{"formula": "DyThNi4", "sg": "Pmmm", "xc": "r²SCAN", "enthalpy of formation [eV/atom]": -0.37}